ωB97M-V//ωB97X-D3(BJ) gives the gas-phase ion-pair formation e⁻ + ZnMe(NEt2) → ZnMe⁻ + NEt2⁺ (rearranged) + e⁻ (remark: not checked against measurements) a 0 K thermochemical limit for the reaction of 7.34 eV.
ωB97M-V//ωB97X-D3(BJ) predicts that the gas-phase reaction e + C2F → C2 + F⁺ + 2e (parent molecule: fluoroethynyl radical) (remark: not checked against measurements; unsure, as CCSD(T) disagrees) has a 0 K thermochemical limit for the reaction of 22.47 eV.
ωB97M-V//ωB97X-D3(BJ) gives the dissociation of an isolated LaBr3 molecule into LaBr2 and Br⁻ upon capture of a free electron (remark: not checked against measurements) a 0 K thermochemical limit for the reaction of 1.46 eV.
B2GP-PLYP-D3(BJ)//ωB97X-D3(BJ) gives the gas-phase electron-impact dissociative ionization e + HCOCl → HCO⁺ + Cl + 2e (remark: not checked against measurements) a 0 K thermochemical limit for the reaction of 11.61 eV.
PBE0-D3(BJ)//ωB97X-D3(BJ) predicts that the gas-phase dissociative ionization e⁻ + ZrCl2(OtBu) → ZrCl(OtBu)⁺ + Cl + 2 e⁻ (remark: not checked against measurements) has a 0 K thermochemical limit for the reaction of 11.57 eV.
ωB97M-V//ωB97X-D3(BJ) gives the gas-phase dissociative ionization e⁻ + SbF3 → SbF2⁺ + F + 2 e⁻ (remark: not checked against measurements) a 0 K thermochemical limit for the reaction of 13.59 eV.
CCSD(T)//ωB97X-D3(BJ) predicts that the gas-phase dissociative ionization e⁻ + AsFCl → AsCl + F⁺ + 2 e⁻ (remark: not checked against measurements) has a 0 K thermochemical limit for the reaction of 21.66 eV.
PBE0-D3(BJ)//ωB97X-D3(BJ) predicts that the gas-phase electron-impact dissociative ionization e + PtF2 → PtF⁺ + F + 2e (remark: not checked against measurements; a ground state's spin is unsure) has a 0 K thermochemical limit for the reaction of 14.36 eV.
ωB97M-V//ωB97X-D3(BJ) predicts that the gas-phase ion-pair formation e⁻ + BF3(SMe2) → BF2(SMe2)⁺ + F⁻ + e⁻ (remark: not checked against measurements) has a 0 K thermochemical limit for the reaction of 9.06 eV.
r²SCAN-D4//ωB97X-D3(BJ) predicts that the dissociation of an isolated TiF2Cl molecule into TiFCl and F⁻ upon capture of a free electron (remark: not checked against measurements) has a 0 K thermochemical limit for the reaction of 3.10 eV.
B2GP-PLYP-D3(BJ)//ωB97X-D3(BJ) gives the gas-phase dissociative electron attachment e⁻ + Hf(NEt2)4 → Hf(NEt2)3 + NEt2⁻ (remark: not checked against measurements) a 0 K thermochemical limit for the reaction of 3.53 eV.
PBE0-D3(BJ)//ωB97X-D3(BJ) predicts that the gas-phase dissociative electron attachment e⁻ + MoCl5(SMe) → MoCl4(SMe) + Cl⁻ (remark: not checked against measurements) has a 0 K thermochemical limit for the reaction of -2.33 eV.
r²SCAN-D4//ωB97X-D3(BJ) gives the electron-induced dipolar dissociation of gaseous WOBr3 into O⁻ and WBr3⁺ (remark: not checked against measurements; a ground state's spin is unsure) a 0 K thermochemical limit for the reaction of 13.59 eV.
B2GP-PLYP-D3(BJ)//ωB97X-D3(BJ) gives the gas-phase dissociative ionization e⁻ + HfMeF → HfMe⁺ + F + 2 e⁻ (remark: not checked against measurements; the spin-orbit correction may lower a closed shell slightly too much) a 0 K thermochemical limit for the reaction of 13.22 eV.
ωB97M-V//ωB97X-D3(BJ) gives the gas-phase dissociative electron attachment e⁻ + CFI2 → CFI + I⁻ (remark: not checked against measurements) a 0 K thermochemical limit for the reaction of -1.59 eV.
CCSD(T)//ωB97X-D3(BJ) predicts that the gas-phase ion-pair formation e⁻ + BH2(SiMe3) → BH(SiMe3)⁺ + H⁻ + e⁻ (remark: not checked against measurements) has a 0 K thermochemical limit for the reaction of 10.42 eV.